Formula  Functional  Remark  log₁₀ of the forward rate constant kf (s⁻¹) at 200 °C  log₁₀ of the forward rate constant kf (s⁻¹) at 300 °C  log₁₀ of the forward rate constant kf (s⁻¹) at 400 °C
Ru(PF2)2(PF3)* → Ru(PF2)(PF3)* + PF2* on Ru(0001)  harmonic transition-state theory on RPBE//rev-vdW-DF2  a ligand is bound by another atom than usual  6.9  8.0  8.8